Computed values

AuPd₈Ca₃ in No. 160; r2SCAN; R at λ = 450 nm: 51 %; R at λ = 550 nm: 56 %; R at λ = 633 nm: 59 %; R at λ = 650 nm: 60 %
In₂Rh₃Ba in No. 191; r2SCAN; R at λ = 450 nm: 44 %; R at λ = 550 nm: 59 %; R at λ = 633 nm: 55 %; R at λ = 650 nm: 55 %
Ga₂Zn₄Ti₃ in No. 12; r2SCAN; R at λ = 450 nm: 40 %; R at λ = 550 nm: 42 %; R at λ = 633 nm: 48 %; R at λ = 650 nm: 49 %
NdPdSb in P63/mmc; r2SCAN; R at λ = 450 nm: 37 %; R at λ = 550 nm: 46 %; R at λ = 633 nm: 51 %; R at λ = 650 nm: 51 %